DFT results

1. Ta₅Te₈ (C2/m, monoclinic): r2SCAN+rVV10 magnetization M 0.1 μB per atom
2. Sr2AuGe2 (C2/m): DFT (r2SCAN) reflectance dip wavelength 610 nm, R_min at the reflectivity dip 38 %
3. BaAuSi₃ (I4mm, tetragonal): DFT (r2SCAN) V/N 21 Å³ per atom
4. C24H16Mo3N4O9 (C2): r2SCAN+rVV10 shifted to the HSE06 gap refractive index in the long-wavelength limit 1.96, electronic part of the relative permittivity (εel) 3.84, 589 nm refractive index 2.06, long-wavelength Δn 0.452, birefringence value (Δn) at λ = 589 nm 0.534, νd 13
5. Mg₂As₂O₅ (P1̄, triclinic): DFT (r2SCAN) C44 37.3 GPa, C55 48.4 GPa, C66 29.2 GPa, C14 -9.5 GPa, C15 -1.4 GPa, C16 -8.3 GPa
6. SrSn₃ (R3̄m, rhombohedral): DFT (r2SCAN) DOS at EF with SOC 0.41 per eV per atom
7. SrMo₂Si₂C (P4/mmm, tetragonal): DFT (r2SCAN) ratio of absorption cross-section to particle volume for a small sphere suspended in water at wavelengths of 400 to 700 nm 14 μm²/μm³, ratio of absorption cross-section to particle volume for a small sphere suspended in water at wavelengths of 700 to 1350 nm 4.3 μm²/μm³
8. V5Al2H2 (C2/m): DFT (r2SCAN) electric field gradient (EFG) Vzz at aluminum nuclei -2.00 ×10²¹ V/m², (Vxx − Vyy)/Vzz at the Al site 0.05, magnitude of CQ(Al) 7.11 MHz, highest zero-field quadrupole resonance frequency of the Al nuclei 2.13 MHz, electric field gradient (EFG) Vzz at hydrogen nuclei -0.48 ×10²¹ V/m², (Vxx − Vyy)/Vzz at the H site 0.48
9. TiCo₃Zn₂ (Cmmm, orthorhombic): DFT (r2SCAN) C44 122 GPa, C55 111 GPa, C66 53.7 GPa
10. Cu6Br5Cl (P3m1): r2SCAN+rVV10 V/N 21 Å³ per atom
11. K2NaSnCl5 (Cmc21): r2SCAN+rVV10 E_hull 75 meV per atom, energy of cohesion 3.28 eV per atom, mass per unit volume 2.59 g cm⁻³, energy of formation including the spin-orbit interaction -1.836 eV per atom
12. CaAgZn₂F₈ (I4̄m2, tetragonal): DFT (r2SCAN) formation energy per atom -2.6 eV per atom
13. Ni₃ZnSi₂ (P6/mmm, hexagonal): DFT (r2SCAN) ratio of absorption cross-section to particle volume for a small sphere suspended in water at wavelengths of 400 to 700 nm 21 μm²/μm³, ratio of absorption cross-section to particle volume for a small sphere suspended in water at wavelengths of 700 to 1350 nm 4.0 μm²/μm³
14. Rh₄SnAs₃ (Pm, monoclinic): DFT (r2SCAN) mean Bader effective charge QB of Rh -0.23 e, mean Bader effective charge QB of Sn 0.75 e, mean Bader effective charge QB of As 0.06 e
15. YInTeS (R3m, rhombohedral): r2SCAN+rVV10 E_hull 113 meV per atom, energy of cohesion 4.50 eV per atom, mass per unit volume 5.07 g cm⁻³, energy of formation including the spin-orbit interaction -1.352 eV per atom
16. C₄H₂₀B₂₀Te₄ (P1̄, triclinic): hybrid DFT (HSE06) theoretical smallest direct gap 3.21 eV, theoretical Eg (with SOC) 3.10 eV, theoretical minimum direct band gap with spin-orbit coupling 3.21 eV
17. HfZrCuIn (P4mm): DFT (r2SCAN) per-atom electron population of the occupied In(5s) states 1.0, occupied In 5s band center relative to the Fermi level -6.28 eV, per-atom electron population of the occupied In(5p) states 2.3, occupied In 5p band center relative to the Fermi level -3.00 eV
18. Y₃Mg₃PdAu₂ (P6̄2m, hexagonal): DFT (r2SCAN) plasma frequency 3.79 eV, square root of the mean-square Fermi velocity 4.00 ×10⁵ m/s, interconnect figure of merit ρλ 15.3 ×10⁻¹⁶ Ω m², minimum plasma energy ħω_p 3.10 eV, largest principal value of ωp 4.89 eV, best-axis ρλ 8.99 ×10⁻¹⁶ Ω m²
19. Cs₂KNpO₄ (P2/m, monoclinic): DFT (r2SCAN) dNN(Np–O) 1.97 Å, dNN(K–O) 2.71 Å, dNN(Cs–O) 2.95 Å
20. KNpO₄ (P2₁/c, monoclinic): DFT (r2SCAN) E_hull 46 meV per atom, energy of cohesion 5.37 eV per atom, mass per unit volume 5.53 g cm⁻³, energy of formation including the spin-orbit interaction -2.657 eV per atom
21. CH₂N₄ (P1, triclinic): r2SCAN+rVV10 shifted to the HSE06 gap refractive index in the long-wavelength limit 1.67, electronic part of the relative permittivity (εel) 2.78, 589 nm refractive index 1.69, long-wavelength Δn 0.361, birefringence value (Δn) at λ = 589 nm 0.377, νd 48
22. AgPd₂F₅ (C2/m, monoclinic): DFT (r2SCAN) (remark: elastically unstable) mass per unit volume 6.03 g cm⁻³
23. V₆IrAu (Pm3̄, cubic): DFT (r2SCAN) C11 388 GPa, C12 103 GPa, C44 87.4 GPa
24. Zr₆GaSb₂ (P6̄2m, hexagonal): DFT (r2SCAN) dNN(Zr–Ga) 2.71 Å, dNN(Zr–Sb) 2.94 Å